Computed values

[RPBE//rev-vdW-DF2] the reaction cyclo[C(CHCH2)CHCHCHCHCH]* → cyclo[C(CHCH)CHCHCHCHCH]* + H* on Ru(0001): activation barrier relative to the adsorbed reactant = 0.56 eV, apparent activation energy relative to the gas-phase reactant = -0.75 eV